When the Mg-Ir-Ag-Sn compound Mg4IrAgSn2 in P-6m2 is calculated with PET-OMAD-S (machine-learned potential), the G_Hill is 27.29 GPa, the E_Hill is 73.01 GPa, the C11 is 134.9 GPa, the C12 is 98.45 GPa, the C13 is 24.89 GPa and the C33 is 125.3 GPa.
When Cs4FrHBr4 in I4/m is calculated with PBEsol, the G_Hill is 5.70 GPa, the E_Hill is 14.56 GPa, the C11 is 23.35 GPa, the C12 is 5.92 GPa, the C13 is 2.83 GPa and the C33 is 28.33 GPa.
When MgYSn2 in P4/mmm is calculated with HSE06, the G_Hill is 23.58 GPa, the E_Hill is 62.50 GPa, the C11 is 75.66 GPa, the C12 is 52.23 GPa, the C13 is 42.73 GPa and the C33 is 114.5 GPa.
When the hafnium lead carbide Hf3PbC in Cmcm is calculated with MACE-MPA-0 (machine-learned potential), the G_Hill is 65.41 GPa, the E_Hill is 169.9 GPa, the polycrystalline Poisson's ratio ν (Hill average) is 0.299, the aggregate compressional wave velocity V_P is 4.115 km s⁻¹, the transverse sound velocity v_t of the polycrystalline aggregate is 2.204 km s⁻¹ and the Debye temperature derived from elastic moduli is 276.5 K.
We ran PET-OMAD-S (machine-learned potential) on the rubidium silver telluride RbAgTe in P4/nmm and found that its G_Hill is 10.79 GPa, its E_Hill is 27.83 GPa, its C11 is 45.60 GPa, its C12 is 7.45 GPa, its C13 is 15.25 GPa and its C33 is 31.40 GPa.
When Cu2SnS2Se in Cmc21 is calculated with PBEsol, the G_Hill is 25.93 GPa, the E_Hill is 69.59 GPa, the polycrystalline Poisson's ratio ν (Hill average) is 0.342, the aggregate compressional wave velocity V_P is 4.538 km s⁻¹, the transverse sound velocity v_t of the polycrystalline aggregate is 2.224 km s⁻¹ and the Debye temperature derived from elastic moduli is 271.6 K.
When Mg2HgGe in Fm-3m is calculated with LDA, the G_Hill is 35.48 GPa, the E_Hill is 90.08 GPa, the C11 is 127.1 GPa, the C12 is 34.13 GPa, the C44 is 29.59 GPa and the polycrystalline Poisson's ratio ν (Hill average) is 0.269.
We ran PET-OMat-S (machine-learned potential) on Al2GaRuSc3Ge2 in Amm2 and found that its G_Hill is 64.48 GPa, its E_Hill is 159.2 GPa, its polycrystalline Poisson's ratio ν (Hill average) is 0.234, its aggregate compressional wave velocity V_P is 5.939 km s⁻¹, its transverse sound velocity v_t of the polycrystalline aggregate is 3.498 km s⁻¹ and its Debye temperature derived from elastic moduli is 443.1 K.